{"formula": "single interstitial W atom in a-Ni50Zr50", "case": "relaxed from the largest voids, mean over sites", "xc": "DFT (r2SCAN)", "remark": "a learned potential made the glass", "q_Bader(W) at the energy minimum [e]": -0.88, "Bader volume of W at rest [Å^3]": 22.3, "magnetic moment of W at rest [μB]": 0, "distance from W to its nearest neighbor at rest [Å]": 2.48}
{"formula": "bare W(110)", "case": "surface W atom (bonded to 10 W, and to Cl and W of the adsorbate; 0.1 Å above the adsorbate-free surface's top heavy atom) beside reacted WOCl4 (split into ClOW (on W) and 3 × Cl (on W)), coverage 0.88 per nm²", "xc": "r2SCAN on r2SCAN+rVV10 geometries", "remark": "other products may be lower", "ground-state q_Bader(W) [e]": 0.26, "W Bader charge (core-hole state, incl. hole charge) [e]": -0.35}
{"formula": "AlTi2C", "sg": "P63/mmc", "case": "substitutional tungsten impurity at the titanium site", "xc": "DFT (r2SCAN)", "QTAIM atomic charge q(W) [e]": 0.35, "magnetic moment on the W atom [μB]": 0, "relaxation volume [Å^3]": -3.0, "shortest W-C interatomic distance [Å]": 2.09}
{"formula": "orthorhombic Hf0.5Zr0.5O2 sandwiched between W(001) electrodes with 6.0 additional O atoms/nm²", "case": "W atom (bonded to 2 O at 2.08 to 2.11 Å and 8 W at 2.74 to 3.40 Å; 2.4 Å from the defect's centre; in the electrode's outer plane that the polarization points towards) at an O vacancy (2.1 Å into the orthorhombic Hf0.5Zr0.5O2 from the electrode's outer plane that the polarization points towards) in a stack", "xc": "DFT (r2SCAN)", "remark": "one small model of the interface; the stack has a lower, rebuilt form", "q_Bader(W) in the ground state [e]": 0.68}
{"formula": "adsorbate-free Co(0001)", "case": "W atom (bonded to 6 F, and to Co of the surface) of intact adsorbed WF6, coverage 1.19 per nm²", "xc": "r2SCAN on r2SCAN+rVV10 geometries", "remark": "partly dissociated, with a bond stretched by over 18%", "ground-state q_Bader(W) [e]": 2.60, "W Bader charge (core-hole state, incl. hole charge) [e]": 2.18, "site-resolved W spin moment in the electronic ground state [μB]": -0.57, "on-site spin magnetic moment μ_s of W (XPS final state, with core hole) [μB]": 0.67, "extra electrons in the adsorbate's Bader volumes with the core hole relative to the ground state (overestimate of charge transfer)": 1.24}
{"formula": "adsorbate-free Rh(111)", "case": "W atom (in Cl2OW; bonded to O and 2 Cl, and to 2 Rh of the surface) of reacted WOCl4 (split into Cl2OW (on Rh) and 2 × Cl (on Rh)), coverage 1.01 per nm²", "xc": "r2SCAN on r2SCAN+rVV10 geometries", "remark": "other products may be lower", "ground-state q_Bader(W) [e]": 1.93, "W Bader charge (core-hole state, incl. hole charge) [e]": 1.50, "extra electrons in the adsorbate's Bader volumes with the core hole relative to the ground state (overestimate of charge transfer)": 1.22}
{"formula": "monoclinic hafnium oxide", "sg": "P21/c", "case": "magnesium–tungsten defect pair (Mg_{Hf}–W_{Hf}), charge 0, atom: W with 7 O at 1.82 to 2.22 Å, part of the defect", "xc": "DFT (r2SCAN)", "W Bader charge q (ground state) [e]": 3.03}